Formula, Symmetry, System, Functional, Remark, Atomic spin population (Voronoi partitioning) [electrons]
monoclinic zirconium dioxide, -, "tantalum-yttrium pair (Ta_{Zr}–Y_{Zr}), charge +1, spin 1/2, about C1 symmetry, nucleus: Ta with 7 O at 1.91 to 2.23 Å, part of the defect, 3.71 Å from the atom with the most spin", PBEsol on HSE06 geometries, -, -0.003
polar orthorhombic hafnia, #29, "strontium-hydrogen pair (Sr_{Hf}–Hᵢ), charge 0, spin 1/2, about C1 symmetry, nucleus: Hf with 7 O at 2.01 to 2.32 Å, 2.09 Å from the atom with the most spin", r2SCAN on HSE06 geometries, this charge is never the stable one; the electron may be partly the host's own, -0.010